DFT results

rutile tin(IV) oxide, N–Sb defect pair (N_O–Sb_Sn), charge +1, spin 1/2, about Cs symmetry, nucleus: Sn with 5 O at 2.02 to 2.07 Å and 1 N at 2.14 Å, 2.14 Å from the atom with the most spin by r2SCAN on HSE06 geometries (remark: the isotropic part lacks core polarization) → Fermi contact term of the ¹¹⁹Sn hyperfine interaction 243 MHz, anisotropic ¹¹⁹Sn hyperfine coupling constant b (A∥ = a + 2b) 9.09 MHz